Cu₂GeS₂Te in Imm2, uniaxial strain ε = +2% along [010]
functional: r2SCAN
V/N: 21.1 Å3/atom